Simulation summary

Nb3Ta2O12 (Pbcn) / r²SCAN / total spin magnetic moment with spin-orbit coupling 0.65 μB per formula unit
IrRh5V6 (C2/m) / r²SCAN / total spin magnetic moment with spin-orbit coupling 1.63 μB per formula unit
IrCa2Sr3 (C2/c) / r2SCAN+rVV10 / total spin magnetic moment with spin-orbit coupling 0.21 μB per formula unit
BiIrSr4 (C2/c) / r²SCAN / total spin magnetic moment with spin-orbit coupling 0.25 μB per formula unit
AuCuBa6 (P-31c) / r²SCAN / total spin magnetic moment with spin-orbit coupling 0.52 μB per formula unit
Sc12Ni5Sn (Immm) / r²SCAN / total spin magnetic moment with spin-orbit coupling 0.95 μB per formula unit
BiRu2Y6 (Immm) / r²SCAN / total spin magnetic moment with spin-orbit coupling 0.15 μB per formula unit
Cu3PtHf2 (P4mm) / r²SCAN / total spin magnetic moment with spin-orbit coupling 0.21 μB per formula unit